## monoclinic zirconium(IV) oxide, point defect Pt_Zr, charge +1, spin 1/2, about C1 symmetry, nucleus: Zr with 7 O at 2.04 to 2.34 Å, 2.34 Å from the atom with the most spin
r²SCAN on HSE06 geometries results
remark: hardly checked against measurements for such a metal; the isotropic part is numerically unsure by about 3 MHz; the isotropic part lacks core polarization; in a test radical the isotropic part was over 25% off the all-electron value
⁹¹Zr Fermi contact term A_iso: 5.05 MHz